DFT (PBEsol) gives cubic perovskite PbZrO$_{3}$ a calculated band gap of 2.34 eV. DFT (PBE) gives a neutral native zinc interstitial ($\mathrm{Zn_{i}}$) in monoclinic Zn$_{2}$InAl$_{3}$O$_{8}$ in Cm, monoclinic (28-atom cell, from the pure elements) a formation energy of 4.55 eV. DFT (PBEsol) predicts that rhombohedral Fe$_{2}$O$_{3}$ (0001) in R$\bar{3}$c, rhombohedral (6.6 Å film) has a surface energy of 1.40 J/m2. Experiment gives Fe2O3 (R-3c) a mean surface energy of 1.35 J/m² (300 K). rev-vdW-DF2 predicts that Bi substituting for Hf in HfZr2S6 in P-3m1 (1 in 4) has a substitution energy of 5.05 eV. PET-OMAD-S (machine-learned potential) predicts that the (110) surface of Mo5As4 in I4/m (20.3 Å film) has a surface energy of 1.05 J/m2. rSCAN predicts that triclinic In$_{4}$Ga$_{2}$AsP$_{2}$Sb$_{3}$ in P1, triclinic (remark: doubtful: it includes the strain energy of another functional's geometry) has a formation energy of -0.29 eV/atom. PBE0@PBE predicts that the (010) surface of AgTlSe in Pnma (6.9 Å film) has a calculated smallest direct gap of 2.350 eV. DFT (PBEsol) predicts that a neutral gallium antisite on the selenium site ($\mathrm{Ga_{Se}}$) (site 5 of 6) in a sheet of In$_{5}$GaSe$_{6}$ (36-atom cell) (remark: doubtful) has a work function of 4.95 eV. DFT (PBE) gives orthorhombic TiSiO$_{4}$ (010) in Pmn2$_{1}$, orthorhombic (9.0 Å film) an electron affinity of 4.68 eV. PBEsol+D3(BJ) predicts that orthorhombic Cs$_{6}$Cl$_{5}$Br in Cmmm, orthorhombic has a formation energy of -2.36 eV/atom. PET-OMAD-S (machine-learned potential) predicts that Pt3Au2Ag in Amm2 has a formation energy of 0.03 eV/atom. PET-OMAD-S (machine-learned potential) predicts that a neutral Ir-on-Sc antisite in LaScIr4 in F-43m (24-atom cell, from the pure elements) has a formation energy of 4.09 eV. DFT (r2SCAN) gives hexagonal AuCu in P$\bar{6}$m2, hexagonal a calculated band gap of 0.00 eV. DFT (PBE) predicts that trigonal Sc$_{2}$GaN$_{3}$ in P$\bar{3}$m1, trigonal has a calculated smallest direct gap of 2.005 eV. DFT (PBE) gives the (110) surface of LiGaS2 in I-42d (6.0 Å film) a surface energy of 0.50 J/m2. PET-MAD-S 1.6 (machine-learned potential) predicts that trigonal Ca$_{2}$SbCl (11$\bar{2}$0) in P3m1, trigonal (9.2 Å film) has a surface energy of 0.53 J/m2. r2SCAN+rVV10 predicts that manganese on the chromium site ($\mathrm{Mn_{Cr}}$) in orthorhombic CrAlO$_{2}$Cl$_{2}$ in Pmm2, orthorhombic (1 in 4) has a net spin moment of the cell of 13 μB and a largest spin moment on one atom of 3.828 μB. optB88-vdW predicts that monoclinic Ta$_{2}$NbC$_{3}$ (100) in C2/m, monoclinic (20.0 Å film) has a work function of 3.92 eV. DFT (PBEsol) predicts that rhombohedral In$_{8}$PN$_{3}$As$_{4}$ in R3m, rhombohedral has a density of states within about 0.4 eV of the Fermi level of 0.176 states/eV per atom and an energy of mixing from In2PAs and In2NAs in the R3m structure of 17.38 meV/atom. DFT (r2SCAN) predicts that a neutral palladium monovacancy ($\mathrm{V_{Pd}}$) in orthorhombic PtPdGe$_{2}$ in Pmn2$_{1}$, orthorhombic (32-atom cell, from the pure elements) (remark: doubtful: it includes the strain energy of another functional's geometry) has a formation energy of 1.51 eV. PET-MAD-S 1.6+D3(BJ) (machine-learned potential) predicts that trigonal Li$_{2}$ZrF$_{6}$ (10$\bar{1}$0) in P$\bar{3}$1m, trigonal (17.2 Å film) has a surface energy of 0.50 J/m2. DFT (PBEsol) predicts that In substituting for W (site 2 of 2) in WN in P63/mmc (1 in 16) has a density of states within about 0.4 eV of the Fermi level of 0.319 states/eV per atom. DFT (r2SCAN) predicts that neutral oxygen in an interstitial position ($\mathrm{O_{i}}$) in orthorhombic CsFeS$_{2}$ in Imm2, orthorhombic (32-atom cell) has a largest shift of a host atom of 0.284 Å. DFT (r2SCAN) predicts that a film, in (100) orientation, of KMgBi (about 7 Å thick (on the ordered crystal's own axes), with In for the outermost K) has an electron affinity of 4.31 eV.